r2SCAN+rVV10 run on Al2SiO5 glass, reaction Si-O + NH3 → Si-NH2 + H-O of one molecule with one Si-O bond, for cleavage of one typical 1.61 Å bond between the Si under attack (bound to 4 O) and the departing O (bound to 1 Si and 1 Al, bond angle 150°) (remark: a learned potential made the glass; other bonds change too) finished: zero-point vibrational energy correction for the pre-reactive complex with respect to the separated molecule and glass = 0.21 eV